DFT results

| Compound | Symmetry | Functional | Remark | Result | expt. |
|---|---|---|---|---|---|
| Au2TcI6 | C2/m | r²SCAN+rVV10 | - | largest local moment 2.03 μB; saturation magnetization 0.00 T; energy advantage of parallel spin alignment over the best alternative arrangement -9 meV per magnetic atom | - |
| RhFeCa₂O₆ | P2₁/c, No. 14 | r²SCAN+U | the magnetic order is undecided | largest local moment 3.88 μB; saturation magnetization 0.00 T; Fermi-level spin polarization magnitude 0.0 %; energy advantage of parallel spin alignment over the best alternative arrangement -3 meV per magnetic atom | - |
| CuFe₂As₂O₁₀H₂ | P1̄, No. 2 | r²SCAN+U | - | largest local moment 3.96 μB; saturation magnetization 0.00 T; energy advantage of parallel spin alignment over the best alternative arrangement -20 meV per magnetic atom | - |
| RuNaO₃ | Pnna, No. 52 | DFT (r2SCAN) | - | largest local moment 1.25 μB; saturation magnetization 0.00 T; energy advantage of parallel spin alignment over the best alternative arrangement -265.1 meV per magnetic atom | - |
| NiMn₂Ca₃Si₃ | P4/nmm, No. 129 | DFT (r2SCAN) | - | largest local moment 3.71 μB; saturation magnetization 0.00 T; Fermi-level spin polarization magnitude 0.0 %; energy advantage of parallel spin alignment over the best alternative arrangement -297 meV per magnetic atom | - |
| FeIn₂O₅H | P3m1, No. 156 | r²SCAN+rVV10 | - | largest local moment 3.67 μB; saturation magnetization 0.00 T; energy advantage of parallel spin alignment over the best alternative arrangement -277 meV per magnetic atom | - |
| FeCu₃F₆ | P3̄1m, No. 162 | DFT (r2SCAN) | - | largest local moment 3.94 μB; saturation magnetization 0.00 T; energy advantage of parallel spin alignment over the best alternative arrangement -13.3 meV per magnetic atom | - |
| TiCl₃ | P1̄, No. 2 | r²SCAN+U | the magnetic order is undecided | largest local moment 0.82 μB; saturation magnetization 0.00 T; energy advantage of parallel spin alignment over the best alternative arrangement 0.0 meV per magnetic atom | - |
| RbGd2CuSe4 | Cmcm | DFT (PBE) | - | largest local moment 6.87 μB; saturation magnetization 0.00 T; energy advantage of parallel spin alignment over the best alternative arrangement -8 meV per magnetic atom | - |
| Fe₃O₄ | Imma, No. 74 | DFT (r2SCAN) | - | largest local moment 3.61 μB; saturation magnetization 0.64 T; Fermi-level spin polarization magnitude 100 %; energy advantage of parallel spin alignment over the best alternative arrangement -245 meV per magnetic atom | Fe3O4 (Fd-3m): ordered moment 3.82 μB (single crystal, for Fe, 298 K, A (tetrahedral) site, 1.2% Ti, room temperature uncertain); Fe3O4 (spinel, Fd-3m): saturation magnetisation 0.599 T (300 K) |
| FeCs₇O₂ | P3, No. 143 | DFT (r2SCAN) | - | largest local moment 3.54 μB; saturation magnetization 0.00 T; Fermi-level spin polarization magnitude 8 % | - |
| PbCu2Pd4O8 | I4/mmm | DFT (r2SCAN) | - | largest local moment 0.56 μB; saturation magnetization 0.00 T; energy advantage of parallel spin alignment over the best alternative arrangement -11 meV per magnetic atom | - |